First-principles data

| crystal | system | method | remark | result |
|---|---|---|---|---|
| hydroxylated (001) surface of monoclinic HfO₂ with 7.6 bridging OH groups per nm² | band of the Hf-O stretch of O bonded to three Hf (mixed with the antisymmetric Hf-O stretch of OH bonded to two Hf; antisymmetric Hf-O stretch of O bonded to three Hf; the higher in wavenumber of 2 such; one mode per cell) at the reacting site after the step O-H* + O-HfCl3* → (O)2HfCl2* + HCl (earlier: HfCl4 binds at O-H and loses Cl as HCl; one surface proton had also moved), cell covering 1.1 square nanometres | r2SCAN+rVV10 | the product may have lower forms | ⟨d⟩ of the stretching bonds 2.087 Å; bond-projected interatomic force constant in Cartesian coordinates 6.6 eV/Å² |
| α-cristobalite SiO₂ (101) with silanol number αOH = 4.9 nm⁻² (single silanols) | Sb atom (in C6H18ClSb2Si2; bonded to 2 Si and Sb) of the adsorbed product of the step O-SbCl2* + Sb(SiMe3)3 → O-SbCl(Sb(SiMe3)2)* + SiMe3Cl (earlier: SbCl3 binds at O-H and loses Cl as HCl), coverage 0.61 × 10¹⁴ cm⁻² | r2SCAN+rVV10 | the product may have lower forms | d_min(Sb–Si) 2.58 Å; maximum Sb–Si bond length 2.59 Å; d(Sb–Sb) 2.84 Å; height z (z = 0 at the top heavy atom of the adsorbate-free surface) 2.1 Å |